zinc blende ZnSe [F-43m, cubic], N_Se defect, charge state -1, free-carrier scattering neglected, defect concentration 1 × 10²⁰ cm⁻³ by r2SCAN + T-matrix and Boltzmann transport (remark: this method missed its lab check on dopants that give free carriers; the defect's scattering is probably a little low) → phononic thermal conductivity kph at 200 K 21.6 W m⁻¹ K⁻¹, phononic thermal conductivity kph at 400 K 10.9 W m⁻¹ K⁻¹, phononic thermal conductivity kph at 600 K 7.07 W m⁻¹ K⁻¹